r²SCAN+rVV10 predicts that Cu11Mg2BeInSn5Te20 (space group P1) (remark: without spin-orbit coupling) has a calculated E_gap of 0.1 eV.
G0W0 with spin-orbit coupling gives Al2Ge3Se2 (space group R-3m) a calculated E_gap of 1.2 eV.
PBE0 predicts that FeSi22O44(PO4) (space group P1) has a calculated E_gap of 5.7 eV.
DFT-r2SCAN predicts that Ti8Ir4PtAu3Zn2 (space group Cmmm) has a calculated E_gap of 0.0 eV.
r²SCAN+rVV10 predicts that CsThIr3Ge3 (space group P4/nmm) has a calculated E_gap of 0.0 eV.
QSGW gives GaCl3 (space group P21/c) a calculated E_gap of 8.2 eV.
r²SCANh predicts that Ag15CuGa8B8O32 (space group C2) has a calculated E_gap of 1.0 eV.
DFT-r2SCAN predicts that BaSiSe2S (space group Pnma) has a calculated E_gap of 2.4 eV.